Computed values

[HSE06+BSE] CsHgN3O6 [No. 146], -4.5% isotropic strain within the (0001) plane: ground-state direct-exciton binding energy = 1.982 eV, energy of the lowest optically active exciton = 2.891 eV